Calculated properties

LDA predicts that L12 NiPt3 (remark: not the ground state; doubtful) has a total magnetic moment per atom of 0.21 μ_B/atom.
PBE predicts that Co2NiIn (space group I4/mmm) (+2.4% biaxial strain in the (001) plane) has a total magnetic moment per atom of 0.78 μ_B/atom.
PBEsol gives GaMnPt2 (space group Fm-3m, no. 225) (on the lattice of Co2MnGa) a total magnetic moment per atom of 0.90 μ_B/atom.
r2SCAN gives W7Co (space group C2/m) (on the lattice of W7Mo) a total magnetic moment per atom of 0.28 μ_B/atom.